First-principles data

* spinel zinc gallate (No. 227), Be_Zn center, sublattice concentration 1/4: r²SCAN+rVV10 substitutional energy -1.4 eV
* alpha-TiAu, Ni_Ti center, sublattice concentration 1/16: r²SCAN+rVV10 substitutional energy 1.6 eV
* Y2NbIr3 (No. 194), Gd_Y center, sublattice concentration 1/12: PBEsol substitutional energy 0.1 eV
* CsCl-type PdAl, Ge_Al center, sublattice concentration 1/16: r²SCAN substitutional energy 1.7 eV
* HgZn4SSe4 (R3m), P substituting for Se (site 1 of 4), 1 in 12: PBEsol substitutional energy 1.6 eV
* Ni2GaO4 (No. 141), Co_Ni center, sublattice concentration 1/8: r²SCAN (remark: doubtful) substitutional energy -0.8 eV
* K2NiF4-type distrontium ruthenate, As_O center (next to 1 Ru), sublattice concentration 1/20: HSE06 (remark: doubtful: it includes the strain energy of another functional's geometry) substitutional energy 6.0 eV
* Y5Rh2Ag (No. 69), Cu_Ag center, sublattice concentration 1/4: PET-OMat-S (machine-learned potential) substitutional energy 0.5 eV
* Ti5MnIr6 (Immm), Pt substituting for Ir (13-fold site), 1 in 12: r²SCAN+rVV10 substitutional energy 0.0 eV
* Zr5Ir3 (No. 193), Ti_Zr center (8-fold site), sublattice concentration 1/20: r²SCAN substitutional energy -0.2 eV
* YCo2Ga2 (No. 67), Zr_Y center, sublattice concentration 1/6: r²SCAN substitutional energy 0.6 eV
* wurtzite magnesium selenide, Bi_Se center, sublattice concentration 1/36: SOGGA (remark: doubtful: it includes the strain energy of another functional's geometry) substitutional energy 3.8 eV
* Pt2SSe3, In substituting for Pt (next to 6 Se) in a sheet, 1 in 12: MACE-MPA-0 (machine-learned potential) substitutional energy 0.2 eV
* Zr4Ru7Si6 (No. 229), Hf_Zr center, sublattice concentration 1/8: PET-OMAD-S (machine-learned potential) substitutional energy 0.0 eV
* MnFeSi2 (P4/mmm), Co substituting for Fe, 1 in 8: r²SCAN+rVV10 substitutional energy -0.5 eV
* Zr2Si (dizirconium silicide) (No. 140), Ti_Zr center, sublattice concentration 1/16: SCAN (remark: doubtful: it includes the strain energy of another functional's geometry) substitutional energy 0.4 eV
* InGa5Al2N8 (P-4m2), P substituting for N (next to 1 Al and 3 Ga), 1 in 16: LDA (remark: doubtful: it includes the strain energy of another functional's geometry) substitutional energy 2.5 eV
* C15 TiCo2, Hf_Co center, sublattice concentration 1/16: LDA (remark: doubtful: it includes the strain energy of another functional's geometry) substitutional energy 1.1 eV
* BaAg2In2 (No. 67), Zr_Ba center, sublattice concentration 1/6: PBEsol (remark: doubtful: the cell's symmetry or starting geometry may have kept it from a lower structure) substitutional energy 2.3 eV
* Bi2O2Te (bismuth oxytelluride) (No. 139), Sb_Te center, sublattice concentration 1/5: MACE-MPA-0 (machine-learned potential) substitutional energy 1.4 eV
* MgZr2N3 (Pnma), Co substituting for Mg, 1 in 8: r²SCAN+rVV10 (remark: doubtful: it includes the strain energy of another functional's geometry) substitutional energy 2.4 eV
* BaPtZn (No. 194), Sr_Ba center, sublattice concentration 1/8: PET-OMat-S (machine-learned potential) substitutional energy -0.1 eV
* Zn3S2Te (No. 160), Mg_Zn center (next to 3 S and 1 Te), sublattice concentration 1/12: PBEsol+D3(BJ) substitutional energy -1.5 eV
* ZrNi2Al5 (No. 139), W_Zr center, sublattice concentration 1/5: r²SCAN+SOC substitutional energy 2.2 eV
* L21 HfNi2Al, Ti_Hf center, sublattice concentration 1/8: PBEsol substitutional energy 0.0 eV
* 3R-copper indium oxide, Au_Cu center, sublattice concentration 1/7: PBEsol substitutional energy 0.6 eV
* Ag2Cu5Al5 (No. 156), Ni_Ag center (next to 9 Ag and 3 Cu), sublattice concentration 1/8: rev-vdW-DF2 (remark: doubtful: it includes the strain energy of another functional's geometry) substitutional energy 0.4 eV
* Mg5Zn3 (No. 193), Sn_Mg center (8-fold site), sublattice concentration 1/20: r²SCAN+SOC (remark: doubtful: it includes the strain energy of another functional's geometry) substitutional energy 0.3 eV
* scheelite-type barium tungstate (No. 88), Cs_Ba center, sublattice concentration 1/4: PBEsol substitutional energy 5.7 eV
* delta-FeAl3Si2 (No. 60), Ge_Si center, sublattice concentration 1/8: HSE06 substitutional energy 0.2 eV
* Nb5Si3 (pentaniobium trisilicide) (No. 69), Cr_Si center (9-fold site), sublattice concentration 1/12: HSE06 substitutional energy 4.5 eV
* L12 TaIr3 (Pm-3m), Bi substituting for Ta, 1 in 8: PBEsol substitutional energy 4.2 eV